First-principles data

* Ta (tantalum) (#229), point defect Os_Ta: r2SCAN + defect scattering theory dρ_0/dc (c → 0) 1.76 μΩ cm per at.%
* an O vacancy near the interface of amorphous SiO2 on amorphous InGaZnO4 (model 2), 2.1 Å into the amorphous InGaZnO4 from interface 2, total charge +1, reaction: H in the O vacancy → the vacancy + H on a nearby anion: HISS + transition-state theory with a kT/h prefactor (remark: one path at one site in one model; an end point may not be fully relaxed; may include a change elsewhere in the stack; the end differs between HSE06 and r2SCAN; not checked against measurements) log10 k_r (s⁻¹, ZPE-corrected, T = 125 °C) -7.3, log10 k_r (s⁻¹, ZPE-corrected, T = 400 °C) 1.2
* reaction [Cd(H2O)7]²⁺ + C3H3N2⁻ ⇌ [Cd(C3H4N2)(OH)(H2O)4]⁺ + 2 H2O in aqueous solution, ligand, in any protonation state: imidazole: r2SCAN-D4/SMD//B3LYP-D4 with 12 explicit outer waters (remark: the same calculation in ωB97M-V/SMD missed its lab check; the method's mean absolute error on like measurements is 1.9 log units) base-10 logarithm of the binding constant K at 25 °C 12.1
* InGaZnO4 (P2/m), Pt on Ga's site, Ga and Zn ordered in rows, charge 0, spin 1/2, about Cs symmetry, nucleus: O with 2 Zn at 1.97 Å, 1 Ga at 2.02 Å and 1 Pt at 2.18 Å, 2.18 Å from the atom with the most spin: r2SCAN on HSE06 geometries (remark: in a test radical the isotropic part was over 25% off the all-electron value) isotropic ¹⁷O hyperfine constant A_iso -113 MHz, ¹⁷O axial hyperfine parameter b with A∥ = a + 2b -38.3 MHz
* dissociation of adsorbed CF2 into adsorbed CF and F on Ir(211): r2SCAN+rVV10//rev-vdW-DF2 (remark: the same calculation in rev-vdW-DF2 missed its lab check) activation barrier relative to the adsorbed reactant 0.68 eV
* beta-silicon nitride (#176), point defect K_Si: r2SCAN with HSE06 band edges + a polaron self-interaction correction (remark: an unsure finite-size correction) ZPL of the conduction-band-to-defect transition (initial charge state -2) 2.66 eV, relaxation energy for electron capture in charge state -2 0.80 eV, mean phonon energy E_ph for capture of an electron by the -2 charge state 94 meV, lower bound on the Huang–Rhys factor S for electron capture in charge state -2 8.5, classical ΔE_b for nonradiative electron capture at charge -2 1.07 eV, emission linewidth at 300 K for electron capture by the -2 charge state 0.67 eV
* gaseous MoCl3(PMe3), name: trichloro(trimethylphosphine)molybdenum: PBE0-D3(BJ)//ωB97X-D3(BJ) (remark: a ground state's spin is unsure) electronic energy of the doublet relative to the quartet 0.12 eV
* pristine Ru(0001) slab, band of the rock of CH3 bonded to C (2 modes per cell) at the reacting site before the step Et* + H* → C2H6 (earlier: C2H6 dissociates at a bond to H), 1.0 nm² supercell: r2SCAN+rVV10 (remark: such values missed their lab check in r2SCAN+rVV10) lower end of the band's harmonic frequency range 988 cm-1, harmonic wavenumber of the highest mode in the band 1011 cm-1